Within scalar-relativistic ωB97M-V, an isolated pair of neutral Ca and In atoms (lowest electronic state found, relative to the separate atoms) (remark: not checked against measurements) is found to have an interaction energy (2 Å apart) of 4.755 eV, an interaction energy (2.2 Å apart) of 2.429 eV, an interaction energy (2.4 Å apart) of 1.210 eV, an interaction energy (2.6 Å apart) of 0.504 eV and an interaction energy (2.8 Å apart) of -0.004 eV. Within scalar-relativistic Hartree-Fock, an isolated neutral Be–Ag atom pair (pair energy minus the sum of the isolated-atom energies, lowest state found) (remark: not checked against measurements) is found to have an interaction energy (0.4 Å apart) of 759.1 eV, an interaction energy (0.45 Å apart) of 550.3 eV, an interaction energy (0.5 Å apart) of 410.4 eV, an interaction energy (0.6 Å apart) of 242.9 eV, an interaction energy (0.7 Å apart) of 149.2 eV and an interaction energy (0.8 Å apart) of 91.23 eV. Within scalar-relativistic CCSD(T), an isolated neutral Co–Cd atom pair (pair energy minus the sum of the isolated-atom energies, lowest state found) (remark: not checked against measurements) is found to have an interaction energy (0.8 Å apart) of 357.7 eV, an interaction energy (0.9 Å apart) of 226.4 eV, an interaction energy (1 Å apart) of 146.8 eV, an interaction energy (1.1 Å apart) of 95.90 eV, an interaction energy (1.2 Å apart) of 62.79 eV and an interaction energy (1.5 Å apart) of 18.04 eV. an isolated neutral Xe–La atom pair (pair energy minus the sum of the isolated-atom energies, lowest state found) was studied in scalar-relativistic ωB97M-V (remark: not checked against measurements), where its interaction energy (1.4 Å apart) equals 91.05 eV, its interaction energy (1.5 Å apart) equals 66.76 eV, its interaction energy (1.6 Å apart) equals 48.32 eV, its interaction energy (1.8 Å apart) equals 24.87 eV, its interaction energy (2 Å apart) equals 12.85 eV and its interaction energy (2.2 Å apart) equals 6.643 eV.